DFT results

LDA gives CaLaIrZn [#38] an average DOS within approximately ±0.2 eV of the Fermi level of 0.698 states/eV per atom and an avg. Fermi velocity v_F of 3.431 10⁵ m/s.